DFT results

r²SCAN+rVV10 predicts that the H adatom on GaN(0001) with 3/4 of the top-layer Ga atoms capped by OH and 1/4 by H2O (coverage 0.95 per nm²) (remark: not checked against measurements; a self-trapped state could be lower; the gap nearly closes, so it's sensitive to the cell and method; distant slab atoms move, so it may depend on the cell's size; the slab has an unscreened polarization field; the surface is metastable, as it has a lower form) has an adsorption energy E_ads (negative = exothermic) of -1.48 eV and an energy of adsorption from half an isolated H2 molecule of 0.86 eV.

RPBE on rescaled r²SCAN geometries predicts that a free-standing 1.17 nm thick (110) film of Ta [Im-3m] (5 atomic layers, with 6.5 O atoms/nm² adsorbed in an ordered layer on the top face) has a DOS at EF per conductor atom of 1.35 states/(eV atom).

GGA-PBEsol predicts that perovskite-type CaZrO3 ((111) film at -2% biaxial strain, space group P21/c, pseudocubic axes a ≤ b ≤ c, single domain at 0 K and fixed strain) (remark: not checked against measurements) has an out-of-plane dielectric constant between fields of ±1 MV/cm of 40.5, a P(1 MV/cm) − P(0) along the film normal of 3.50 μC/cm² and a stored energy density at an out-of-plane field of 1 MV/cm of 1.74 J/cm³.

r2SCAN meta-GGA predicts that an In atom (bonded to 5 O; to 6 O without the defect; 3.67 Å from the defect) at an O vacancy holding one H (charge -1; as H on metal; the missing O was bonded to 1 Ga and 2 Zn; nearest metals Ga at 1.8 Å, Zn at 2.0 Å, Zn at 2.7 Å, Ga at 3.0 Å and Ga at 3.3 Å) in amorphous InGaZnO4 quenched at 3 K/ps (remark: not checked against measurements; a learned potential made the glass; metals trap two of the electrons, and in HSE06 such forms are almost never as stable as charge +1; includes a lasting rearrangement of the glass; without the cell's charged background, about 0.2 eV higher per unit of positive charge; with the core hole its sign may differ) has an initial-state In 1s core-level binding energy shift relative to the In average in the defect-free film of 0.54 eV and an initial-state contribution to the In 1s binding energy shift, referenced to the same atom with no defect present of -0.07 eV.

r²SCAN+SOC predicts that LaRhGe3 [I4mm, No. 107] (r2SCAN structure) has a mean Fermi velocity vF of 6.46 ×10⁵ m/s.

optB88-vdW//rev-vdW-DF2 predicts that the adsorbed-state conversion of Ti(NH)Br2 into Ti(HBr)NBr on (100)-oriented TiN with nitrogen/titanium surface termination (remark: this method puts whole depositions too far uphill) has a reaction energy E_rxn, non-interacting separate adsorbates of 2.80 eV.

TASK gives a-Al2O3/a-InGa3Zn2O8 interface with a nearby oxygen vacancy (0.8 Å into the amorphous InGa3Zn2O8 from interface 2, at a site bonded to 1 Al + 2 Ga) (remark: one site in one model; shallow levels aren't counted; a lower structure may be missing) a charge state stable throughout the band gap of amorphous InGa3Zn2O8 of 2 e.

r²SCAN + transition-state theory with a kT/h prefactor predicts that host O atom near the interface of a-SiO2 on a-InGaZnO4 (model 2) (2.9 Å into the amorphous SiO2 from interface 1, total charge +1, reaction: O-H → H on another O, sought towards the channel's middle) (remark: one path at one site in one model; may include a change elsewhere in the stack; more than one step, with one saddle converged; not checked against measurements) has a log10 of the forward rate constant (s⁻¹) from the ZPE-corrected barrier at 125 °C of 6.5, a log10 of the forward rate constant (s⁻¹) from the ZPE-corrected barrier at 400 °C of 9.3, a zero-point-corrected log10 of the reverse reaction rate in s⁻¹ at 125 °C of -21.5 and a zero-point-corrected log10 of the reverse reaction rate in s⁻¹ at 400 °C of -7.2.

r²SCAN molecular dynamics predicts that one impact of a neutral 25 eV Ar atom on hydrogen-terminated silicon (100) in the 2×1 reconstruction (one H at each end of every dimer) (incident along the normal, aimed at a point 0.1 Å from the middle of the widest gap between the top atoms, on a line that passes 1.91 Å from Si 1.2 Å below the top and 0.15 Å from Si 2.5 Å below the top, slab at 0 K, depths below the host's highest atom, negative above it) (remark: one trajectory, not a mean) has a ΔPE at 39.9 fs of 13.73 eV, a ΔPE at 41.8 fs of 13.47 eV, a ΔPE at 166.4 fs of 18.38 eV, a ΔPE at 291.8 fs of 14.27 eV, a ΔPE at 417.2 fs of 12.40 eV and a ΔPE at 542.6 fs of 10.68 eV.

LAK on r²SCAN geometries gives an O atom (bonded to 4 In; 3.26 Å from the defect) at an O vacancy holding two H (charge +2; as one H on metal and a hydroxyl; the missing O was bonded to 4 In; nearest metals In at 2.1 Å, In at 2.2 Å, In at 2.7 Å, In at 3.1 Å and In at 3.5 Å) in amorphous In-Zn oxide (In:Zn = 2:1) (remark: such values missed their lab check; a learned potential made the glass) a ¹⁷O quadrupolar coupling constant C_Q of 1.22 MHz.

DLPNO-CCSD(T)/CBS//B3LYP-D4 plus ωB97M-V/SMD solvation predicts that B(OH)2–NHSiH3 + H2O (aqueous B–N cleavage, SiBN cluster model) (3 further explicit waters, in pure water, associative path) (remark: this method missed its lab check; the change with temperature is unreliable) has a log10 k (Eyring, per bond, k in s⁻¹, 80 °C, pure water) of -2.9 and a log10 k (Eyring, per bond, k in s⁻¹, 160 °C, pure water) of -1.8.

r²SCAN+rVV10//PBE0-D3(BJ) gives the gas-phase reaction SiI3CH3 → SiI2CH3 + I a heat of reaction, ΔH, at 298 K of 280.6 kJ/mol.